{"formula": "a regular Hf-O bond near the interface of HfO2/nitrided SiO2 on Si(001)", "case": "1.1 Å into the amorphous SiO2 from interface 2, the first interface of SiO2 with HfO2, total charge 0, reaction: Hf-O + HF → Hf-F + H-O", "xc": "DFT-HSE06", "remark": "one path at one site in one model; a doubtful saddle; may include a change elsewhere in the stack; no saddle lies above both ends; not checked against measurements", "forward barrier [eV]": 1.78, "reverse barrier [eV]": 0.00}